First-principles data

monoanion [Rh(OH)4(H2O)2]⁻ in water solution, octahedrally coordinated, singlet spin state by ωB97M-V/SMD//B3LYP-D4 with no outer waters => minimum rhodium–hydroxide Wiberg bond index 0.41, highest WBI among the Rh–OH bonds 0.53, WBI(Rh–OH₂) 0.23